Computed values

hexagonal BaO4SiZn in P6_3
functional: r2SCAN
2p-projected electron count per O site in the occupied bands: 5.3
O 2p-band center vs. VBM (occupied states): -2.18 eV

monoclinic AmKO8W2 in C2/m
functional: r2SCAN
5d-projected electron count per W site in the occupied bands: 3.1
W 5d-band center vs. VBM (occupied states): -5.61 eV
2p-projected electron count per O site in the occupied bands: 4.8
O 2p-band center vs. VBM (occupied states): -3.89 eV

C5H6N4O3 in P21/c
functional: r2SCAN+rVV10
2p-projected electron count per N site in the occupied bands: 3.2
N 2p-band center vs. VBM (occupied states): -5.96 eV

tetragonal AgInTe4Zn2 in I-42m
functional: r2SCAN+rVV10
5p-projected electron count per In site in the occupied bands: 1.7
5s-projected electron count per Te site in the occupied bands: 1.8
Te 5s-band center vs. VBM (occupied states): -11.25 eV
5p-projected electron count per Te site in the occupied bands: 4.8
Te 5p-band center vs. VBM (occupied states): -2.60 eV